{"formula": "CdSn5S6", "sg": "Pm", "case": "+0.75% biaxial strain in the (010) plane", "xc": "r2SCAN+rVV10", "volume [Å³ per atom]": 23.9}